{"compound": "bare NiSi(010), in the setting Pnma, whose b is the shortest axis", "system": "surface Ni atom (bonded to 6 Si, and to Co of the adsorbate; 1.4 Å below the adsorbate-free surface's top heavy atom) beside intact adsorbed CoCp(CO)2, coverage 0.89 per nm²", "method": "RPBE ΔSCF on r²SCAN+rVV10 geometries", "remark": "its lab check passed, but had no case like this; the thin slab distorts; the surface is metastable, as it has a lower form; partly dissociated, with a bond stretched by over 18%; its calibration, in a metal, may not carry over; a bond of the surface opens", "Ni 2p3/2 binding energy (referenced to the Fermi level, calibrated to one measured line) [eV]": 853.41}
{"compound": "bare (110) face of NiAl", "system": "surface Ni atom (bonded to 6 Al and 4 Ni, and to C of the adsorbate; level with the adsorbate-free surface's top heavy atom) beside intact adsorbed hexafluoroacetylacetone (enol), coverage = 1.08/nm2", "method": "RPBE ΔSCF on r²SCAN+rVV10 geometries", "remark": "its lab check passed, but had no case like this", "Ni 2p3/2 binding energy (referenced to the Fermi level, calibrated to one measured line) [eV]": 852.92, "ΔEB(Ni 2p3/2) relative to the substrate line [eV]": 0.04}